First-principles data

Calculations on the (110) face of NbNi2Al3 in P4/mmm (film 4.0 angstroms in thickness) with PBEsol yield a mean density of states in a window of roughly ±0.2 eV centred on EF of 0.623 states/eV per atom.

With MGGAC, we obtain for Pd6Ag2B in Fm-3m a mean density of states in a window of roughly ±0.2 eV centred on EF of 0.328 states/eV per atom.